{"compound": "free-standing (211) slab of antipolar orthorhombic (Pbca) HfO₂ with 5 cation layers", "system": "Miller indices refer to a 10.0 × 5.2 × 5.0 Å cell, 4 O per 89 Å² cell on each surface replaced by 2 F each", "method": "r2SCAN+rVV10", "remark": "not checked against measurements", "bulk-referenced out-of-plane strain between cation planes 1 and 2 (labeled from the surface, two-face average) [%]": 0.0, "bulk-referenced out-of-plane strain between cation planes 2 and 3 (labeled from the surface, two-face average) [%]": 0.0}
{"compound": "unsupported (010) thin film of β-phase (C2/m) Ga₂O₃ with a thickness of 10 cation layers", "system": "lattice allowed to relax in the film plane, areas evaluated as cut, nothing adsorbed, axes of the 12.2 × 3.0 × 5.8 Å cell", "method": "r2SCAN+rVV10", "remark": "this method missed its lab check", "bulk-referenced out-of-plane strain between cation planes 1 and 2 (labeled from the surface, two-face average) [%]": 15.4, "bulk-referenced out-of-plane strain between cation planes 2 and 3 (labeled from the surface, two-face average) [%]": -2.5, "bulk-referenced out-of-plane strain between cation planes 3 and 4 (labeled from the surface, two-face average) [%]": 2.7, "bulk-referenced out-of-plane strain between cation planes 4 and 5 (labeled from the surface, two-face average) [%]": -0.6, "bulk-referenced out-of-plane strain between cation planes 5 and 6 (labeled from the surface, two-face average) [%]": 1.6}